Simulation summary

DFT (LDA) predicts that perovskite CaTiO3 with 1 In for Ti and 1 Ta for Ti in 8 formula units (lowest arrangement found, stress-free, space group P1, pseudocubic axes a ≤ b ≤ c) (remark: not checked against measurements; the cell is polar, so this may be a frozen ferroelectric's response; includes local shifts around the defects) has an ionic polarization calculated from formal charges of 6.1 μC cm⁻².
RPBE on r2SCAN geometries gives interstitial rhodium diffusion in Mo$_{3}$Si (trimolybdenum silicide) [Pm-3n] (remark: not checked against measurements) an activation energy for migration in three dimensions of 0.90 eV and a highest saddle-point energy along the Rh diffusion path relative to bulk Rh of 6.45 eV.
harmonic transition-state theory on rev-vdW-DF2 gives the reaction Al(CH$_{3}$)$_{2}$ClI* → Al(CH$_{3}$)$_{2}$I* + Cl* on Al-terminated D023-ZrAl$_{3}$(110) (remark: this method missed its lab check on barriers) a base-10 logarithm of the forward reaction rate constant in s⁻¹ at 200 °C of 6.9, a base-10 logarithm of the forward reaction rate constant in s⁻¹ at 300 °C of 7.9, a base-10 logarithm of the forward reaction rate constant in s⁻¹ at 400 °C of 8.7 and a 300 °C reverse rate constant per site at unit coverages, log10(k/s⁻¹) of 5.7.
r2SCAN with semicore states predicts that a Ga atom (bonded to 5 O at 1.87 to 1.98 Å) (the lower in coupling of 2 such) in a-Ga$_{2}$O$_{3}$ (pristine, quenched model 6) (remark: such values missed their lab check; a learned potential made the glass) has a gallium-71 quadrupolar coupling C_Q of -16.1 MHz.
DFT-r2SCAN gives a free-standing 0.83 nm diameter [100] nanowire of Ta2Si [I4/mcm] (21 atoms per repeat, as Ta14Si7) (remark: magnetic here, unlike the bulk, perhaps spuriously) an average bond length change upon relaxation from the ideal cut of -1.7 % and a maximum internuclear distance across the wire of 7.5 angstrom.
DFT-r2SCAN predicts that Ru (ruthenium) [Fm-3m] ((111)[1-10] shear loading, all other σ$_{ij}$ = 0) (remark: past the first instability in r2SCAN) has a shortest Ru–Ru bond length at peak stress among bonds present in the unstrained crystal of 2.55 angstrom and a length of the longest original Ru–Ru bond at the stress maximum of 2.96 angstrom.
RPBE on r2SCAN geometries gives one impact of a neutral 35 eV Ar atom on amorphous SiO2 with 1.4 free OH per nm² (incident along the normal, on a line that passes 0.34 Å from O 0.6 Å below the top and 1.46 Å from Si 1.2 Å below the top, slab at 0 K) (remark: not checked against measurements; one trajectory, not a mean; a learned potential made the glass) an energy of the relaxed slab containing the Ar, plus the ejecta at rest, minus that of the untouched slab and the free projectile of 3.12 eV.
DFT-r2SCAN gives a Cr$_\text{i}$ center in TaC (tantalum carbide) [Fm-3m] (remark: not checked against measurements) a Cr defect formation energy (reference: elemental bulk Cr) of 7.33 eV.
PBEsol on HSE06 geometries predicts that the Ga$_\text{Si}$-Ti$_\text{Si}$ associate in 4H-silicon carbide [P6$_{3}$mc] (4H polytype, charge 0, spin 1/2, on the hexagonal site of Si and the quasi-cubic site of Si, about Cs symmetry, nucleus: Si with 4 C at 1.86 to 1.89 Å, 1.86 Å from the atom with the most spin, mean of 2 alike) (remark: probably depends on the cell's size) has a net unpaired spin inside the atomic Voronoi polyhedron of 0.002 electrons.
DFT-r2SCAN predicts that Ti on Hf's site next to interstitial N in monoclinic HfO2 [P21/c] (net spin 0 μB at charge +1 and 1 μB at charge 0, in a metastable form at charge +1) (remark: one charge is never the lowest (negative U); the host also self-traps holes; such energies were too low in their lab check) has a vertical transition energy for radiative hole capture, initial charge state 0 of 0.07 eV and a vertical photoionisation energy for hole release from charge state +1 of 2.25 eV.
r2SCAN+rVV10 predicts that the etch step (*Si)(*SiH)2Si• + Cl2(g) → (*Si)(*SiH)2SiCl + Cl(g) (the dangling bond taking Cl from Cl2) on Si(110):H (1 H per top Si) (cell area 1.25 nm²) (remark: its k-points omit Γ, so the gap may be too wide) has a HOMO level of the slab before the etch step (E$_{vac}$ = 0) of -5.07 eV and a slab conduction band minimum (CBM) including surface states, relative to vacuum, before reaction of -3.87 eV.
optB86b-vdW on r2SCAN geometries predicts that scandium diffusion by exchange with a vacancy in RhAl (rhodium aluminide) [Pm-3m] (Rh-site species + V_Rh pair, chemical-potential range cut off by elemental precipitation or spontaneous vacancies, stability against other compounds not imposed) (remark: the same calculation in r2SCAN missed its lab check; may not be converged with the cell's size; an upper bound; diffusion in real samples may be far faster) has an E$_{a}$ for diffusion, equilibrium c$_{v}$, Rh-rich of 5.03 eV and an E$_{a}$ for diffusion, equilibrium c$_{v}$, Al-rich of 3.30 eV.
optB88-vdW//rev-vdW-DF2 predicts that adsorbed SiHCl$_{3}$ on the Co/Si-terminated (100) surface of CoSi at a cyclopentadienyl precoverage of 1.9 nm⁻² (supercell area of 1.56 nm²) (remark: the same calculation in rev-vdW-DF2 missed its lab check on clean surfaces; a pose with a barely broken bond is lower; an adsorbed state may be short-lived; it may split as it lands; the clean surface's cell may differ in width; it binds differently on the clean surface) has a weakening of adsorption relative to the clean surface (positive if weaker) of 0.40 eV.
DFT-HSE06 predicts that an O vacancy holding one H in amorphous In-Si-Zn oxide (In:Si:Zn = 3:1:2) (remark: a learned potential made the glass; not checked against measurements; the RPA puts such levels lower in energy; some of its traps are shallow in r2SCAN, and may ionise in a larger cell; at some sites another trap is over 1 eV lower) has a std. dev. of the charge-state transition level ε(+1/-1) over sites of 0.22 eV and a standard deviation over sites of the transition level ε(+1/-1), including any exothermic hop at each charge of 0.20 eV.
rev-vdW-DF2 gives gaseous HfC13H32N2O4, the monomer of Hf2(C7H17N2O)2(OEt)6 (C7H17N2O has SMILES CN(C)CC([O-])CN(C)C) (from the crystal with space group P-1, 2 formula units per primitive cell, hypothetical packing copied from the Ti analogue, an ordered model of a disordered crystal) a molecular dipole moment of 3.20 D.
r2SCAN with HSE06 band edges predicts that a Cu$_\text{Ti}$ center in tetragonal perovskite BTO (remark: the perfect host is probably unstable at 0 K; this method missed its lab check) has a highest stable charge state of 1 e.